BaTiS4 (C2/c), (001) face, t_film = 13.9 Å | SCAN+rVV10 | electron affinity: 3.85 eV
MoWRh4 (P-1) | BEEF-vdW | density of states within about 0.4 eV of the Fermi level: 0.776 states/eV per atom
FeCo4 (I4/m), (110) face, t_film = 8.8 Å | HSE06 hybrid DFT | calculated band gap: 0.00 eV
RhPt2Zn (I4/mmm), (100) surface, 7.7 Å film | DFT (PBEsol) | work function: 5.19 eV
CuSnBiTe3 (P21/m) | DFT (PBEsol) | density of states within about 0.4 eV of the Fermi level: 0.261 states/eV per atom
Sc3Ni2In4 (P-6), Cd_In center (11-fold site), substituted fraction x = 1/12 | PET-OMat-S (machine-learned potential) | substitution energy: 0.10 eV
Sr2ZrGeO6 (Fm-3m), Sb substituting for Ge, 1 in 4 | HSE06 hybrid DFT | calculated widest gap near the Fermi level: 4.201 eV | calculated gap between filled and empty levels: 0.000 eV
Sr2ZnPAs (P21/m) | DFT (PBEsol) | hole mass (harmonic mean over directions): 0.151 m_e | shear modulus (Hill average): 17.78 GPa | Young's modulus (Hill average): 46.47 GPa | Poisson's ratio (Hill average): 0.306 | longitudinal speed of sound in a polycrystal: 3.857 km/s